First-principles data

* LuSBr in Pmmn, orthorhombic: r²SCANh total magnetic moment per atom 0.00 μB/atom
* MoReFeB2 in Cmmm, orthorhombic: DFT (PBE) total magnetic moment per atom 0.00 μB/atom
* CsLiTe in P4/nmm, tetragonal: r²SCANh total magnetic moment per atom 0.00 μB/atom
* Ti2NiAs in Pmn21: DFT (PBE) total magnetic moment per atom 0.00 μB/atom
* KMnFeF7 in C2/c, monoclinic: r²SCAN+U total magnetic moment per atom 0.00 μB/atom
* Cs2CuF6 in I4/mmm, tetragonal: DFT (PBE) total magnetic moment per atom 0.11 μB/atom
* Eu2CrTaO6 in Pn-3, cubic: r²SCAN+U total magnetic moment per atom 1.10 μB/atom
* Y3Pt2Ga9 in Immm, orthorhombic: DFT (r2SCAN) total magnetic moment per atom 0.00 μB/atom